Simulation summary

[r²SCAN+D3(BJ)] orthorhombic W2MoSi6 (C222, orthorhombic): theoretical energy gap = 0.00 eV
[r2SCAN meta-GGA] hexagonal AgIn(11-20) surface (P-6m2, hexagonal), film 6.5 angstroms in thickness: theoretical energy gap = 0.00 eV
[PET-OMat-S (machine-learned potential)] rhombohedral ordered Mg0.2Zn0.8S(11-20) surface (R3m, rhombohedral), film 3.9 angstroms in thickness: surface energy = 0.33 J/m²
[DFT (PBEsol)] InAl2P2As (Imm2): theoretical energy gap = 1.14 eV